| formula | symmetry | method | remark | E_mix (ref. MoCrB8 and MoWB8, both C2/m) [meV per atom] |
|---|---|---|---|---|
| Mo2CrWB16 | P-1 | DFT (PBE) | doubtful: it includes the strain energy of another functional's geometry | 5.426 |